Formula; Symmetry; Case; Functional; Remark; Result
4H-SiC:Ge (P63mc, 1.56% of C sites, [Ge] = 7.6×10²⁰ cm⁻³); -; periodic array of neutral dopants, site beside 4 Si (quasi-cubic), at the undoped r2SCAN lattice, site symmetry 3m, no spin-orbit coupling; LAK on r2SCAN geometries; "not checked against measurements; another form is close in energy, and other methods may prefer it"; "shift on doping of the lowest level into which the conduction band edge splits -0.070 eV; spectral weight of the lowest level into which the conduction band edge splits 21 %; shift on doping of the second-lowest level into which the conduction band edge splits -0.012 eV; spectral weight of the second-lowest level into which the conduction band edge splits 58 %; shift on doping of the third-lowest level into which the conduction band edge splits 0.083 eV; spectral weight of the third-lowest level into which the conduction band edge splits 11 %"
random substitutional Ag0.5Pd0.5 alloy with the fcc structure; -; -; r²SCAN; -; "mean Bader charge of Ag 0.11 e; mean Bader charge of Pd -0.11 e"
bare W(110); -; "MoOCl4 adsorbed on a full inhibitor layer of acetic acid (bound by AcOH → C2H3O2* + ½ H2; 7.4 per nm²), less one molecule per cell,, 1.48 nm² cell"; r2SCAN+rVV10; "not checked against measurements; the adsorbed precursor is ionized, so this holds only at about one per cell"; molecular adsorption energy (negative if bound) -2.50 eV
the gas-phase reaction SiHMe(OEt)2 → SiH2Me(OEt) + MeCHO; -; -; transition-state theory on ωB97M(2)//PBE0-D3(BJ); not checked against measurements; "log10 of the high-pressure rate constant in s⁻¹ (200 °C) -18.4; log10 of the high-pressure rate constant in s⁻¹ (300 °C) -12.9; log10 of the high-pressure rate constant in s⁻¹ (400 °C) -9.0"
a Si vacancy near the interface of pseudomorphic Si0.5Ge0.5 on Si(001); -; 4.9 Å into the Si0.5Ge0.5 from interface 1, at a site bonded to 2 Ge + 2 Si; HISS; "one site in one model; shallow levels aren't counted"; "stable charge with the Fermi level at the VBM of Si0.5Ge0.5 0.00 e; stable charge with the Fermi level at the CBM of Si0.5Ge0.5 -2 e"
amorphous In-Zn-O with In:Zn = 1:5; -; "Zn atom (neighbours O at 1.97, 1.99 and 2.01 Å; H at 1.67 Å; nearest metal Zn at 3.00 Å; 1.67 Å from the defect) at interstitial H (charge 0; as H on metal; nearest metals Zn at 1.7 Å, Zn at 1.7 Å, In at 2.8 Å, Zn at 3.0 Å and In at 3.0 Å)"; LAK on r2SCAN geometries; "a learned potential made the glass; the structure isn't a minimum in HSE06; this form is never the stable one in HSE06"; "net s spin on the atom (in its PAW sphere) -0.004 electrons; net p spin on the atom (in its PAW sphere) 0.006 electrons; net d spin on the atom (in its PAW sphere) 0.024 electrons"
Pt adatom defect in free-standing monolayer h-BN; -; -; rev-vdW-DF2; "the conduction band edge is a weakly bound state; such values missed their lab check"; "transition level below conduction band (+1/0) 4.83 eV; transition level below conduction band (0/-1) 1.17 eV"
gas-phase dissociation AlMe(NMe2)⁺ → AlMe + NMe2⁺; -; -; ωB97M-V//ωB97X-D3(BJ); "not checked against measurements; a ground state's spin is unsure; the ion is taken intact, though it has a lower isomer"; dissociation energy at 0 K 4.93 eV
SiMe3F adsorbed on Si(100)-(2×1), with one Cl on each dimer atom; -; coverage 0.85 per nm², intact; r2SCAN+rVV10; -; shortest nonbonded distance from adsorbate F to surface Cl 3.20 Å
CuAl2; I4/mcm; S migration by the interstitial mechanism; r²SCAN; not checked against measurements; "migration barrier for diffusion along [001] (without zero-point energy) 1.27 eV; migration barrier for diffusion along [001] (with zero-point energy) 1.25 eV"
a free-standing (-101) film of 8 cation layers cut from monoclinic (P21/c) Hf0.5Zr0.5O2; -; Hf and Zr in alternate planes, with 3 HF taken up on each face per 35 Å² cell; PBEsol on r2SCAN+rVV10 geometries; not checked against measurements; "surface energy (mean of both faces, relative to the crystal and free HF at 0 K) -0.95 J/m2; energy relative to the bulk monoclinic (P21/c) phase and free HF at 0 K -260.0 meV per cation; energy change from the bare film (per HF taken up, negative if favorable) -1.716 eV"
an O vacancy near the interface of SiO2 on the polar faces of 4H-SiC; -; 4.0 Å into the amorphous SiO2 from interface 1, the Si face, (0001), of 4H-SiC against SiO2, at a site bonded to 2 Si; HSE06; "one site in one model; this method missed its lab check"; isotropic Si-29 hyperfine coupling of the atom with the most spin (charge state +1) -1263.6 MHz
one added water molecule (whole or as two hydroxyls) in amorphous In-Ga-Zn oxide (In:Ga:Zn = 3:2:1); -; mean over sites beside voids, Fermi level at the conduction band minimum, against water vapour; r²SCAN; "a learned potential made the glass; not checked against measurements, and a related check on crystals missed; without dispersion"; "formation energy (charge 0, as two hydroxyls) -1.16 eV; formation energy (charge 0, as a whole molecule) -0.57 eV"
polar orthorhombic (Pca21) HfO2 with N on 9.38% of the anion sites and compensating vacancies on 4.69% of the O sites; -; stress-free, Hf32O55N6 cell; LDA; -; "mean static permittivity (at fixed strain) 24.1; static permittivity along the long axis a (at fixed strain) 20.7; static permittivity along b (at fixed strain) 23.4; static permittivity along the polar axis c (at fixed strain) 28.2"
polar orthorhombic (Pca21) HfO2 with N on 1.56% of the anion sites and F on 1.56% of the anion sites; -; stress-free, Hf32O62NF cell; r²SCAN; not checked against measurements; mean optical permittivity 4.72
amorphous Al2O3 with 7.2 OH per nm²; -; Al atom (bonded to O and 2 C, and to O of the surface) of intact adsorbed AlMe2(OiPr), coverage 0.90 per nm²; PBEsol ΔSCF on r2SCAN+rVV10 geometries; "not checked against measurements; one small patch, and a learned potential made the glass; the surface is metastable, as it has a lower form; a bond of the surface opens"; core-level Al 2p3/2 binding-energy shift (relative to Al bonded to O and 2 C in gaseous AlMe2(OiPr)) -0.93 eV
polar orthorhombic (Pca21) Hf0.5Zr0.5O2 with Ca on 3.12% of the cation sites and compensating vacancies on 1.56% of the O sites; -; (001) film at -1% biaxial strain, one quasi-random Zr16Hf15CaO63 cell, lowest unconstrained path found for polarization reversal in 32 formula units; LDA; not checked against measurements; switching barrier 33.7 meV per formula unit
the reaction NH3* → NH2* + H* on Ru(0001) precovered with 11.8 O per nm²; -; 1.02 nm² cell; rev-vdW-DF2; "this method missed its lab check on clean surfaces' barriers; any barrier to entering the layer is left out"; energy of the transition state relative to the gas-phase reactant 0.28 eV
LaIr2B2C; I4/mmm; r2SCAN structure; HSE06 + Boltzmann transport with a constant mean free path; not checked against measurements; "transverse orbital magnetoresistance Δρ/ρ (averaged over three axes, with field times mean free path at 100 T nm) 0.93 %; transverse orbital magnetoresistance Δρ/ρ (averaged over three axes, with field times mean free path at 1000 T nm) 21 %; longitudinal orbital magnetoresistance Δρ/ρ (averaged over three axes, with field times mean free path at 100 T nm) 0.40 %; longitudinal orbital magnetoresistance Δρ/ρ (averaged over three axes, with field times mean free path at 1000 T nm) 9.3 %"
Al(CH2CHCH2)(CH3)* → Al(CH3)* + CH2CHCH2* on Al/Co-terminated CoAl(110); -; -; r2SCAN+rVV10//rev-vdW-DF2; "the same calculation in rev-vdW-DF2 missed its lab check; the slab's lower magnetic state isn't used"; activation barrier from the adsorbed reactant 0.25 eV
β-Si3N4(0001) with 6.0 surface NH2 and 6.0 surface NH species per square nanometre; -; "reaction N-Hf(NH2)2(NMe2)* + NH3 → N-Hf(NH2)3* + HNMe2 (co-reactant's ligand exchange; following N-H* + Hf(NMe2)4 → N-Hf(NMe2)3* + HNMe2 and then N-Hf(NMe2)3* + NH3 → N-Hf(NH2)(NMe2)2* + HNMe2 and then N-Hf(NH2)(NMe2)2* + NH3 → N-Hf(NH2)2(NMe2)* + HNMe2; the grafted Hf is bonded to one N, one NH and one NH2 of the surface), 1.50 nm² cell"; ωB97M-V//r2SCAN+rVV10; not checked against measurements; "adsorption energy before reaction (negative if bound) -0.69 eV; reaction energy (from the separated reactants to the separated products) 0.36 eV; reaction energy (from the separated reactants to the separated products, at the best site found) 0.14 eV; reaction energy (from the separated reactants to the adsorbed products, before desorption) -0.53 eV; desorption energy of the gaseous product 0.89 eV"
reaction [In(H2O)6]³⁺ + C5H5N ⇌ [In(C5H5N)(H2O)5]³⁺ + H2O in aqueous solution; -; ligand, in any protonation state: pyridine; r2SCAN-D4/SMD//B3LYP-D4 with no outer waters; "the same calculation in ωB97M-V/SMD missed its lab check; the method's mean absolute error on like measurements is 8.8 log units"; log10 of the binding constant at 25 °C 4.3
substitutional Hf at the Nb site 4.1 Å below the Si-terminated NbSi2(10-12) surface; -; -; BEEF-vdW on rescaled rev-vdW-DF2 geometries; the same calculation in rev-vdW-DF2 missed its lab check on pure metals; substitution energy (Hf taken from solid Hf, Nb returned to solid Nb) 0.32 eV
NiCl* on Al/Ni-terminated NiAl(110) precovered with 7.5 AlCl/nm²; -; 0.94 nm² cell; r2SCAN+rVV10//rev-vdW-DF2; "the same calculation in rev-vdW-DF2 missed its lab check on clean surfaces; the layer rearranges into a higher form than its reference, and a lower one may exist"; "formation energy (against Ni(s), HCl(g) and H2(g)) 0.25 eV; change in adsorption energy from the clean surface (positive if weaker) 0.64 eV"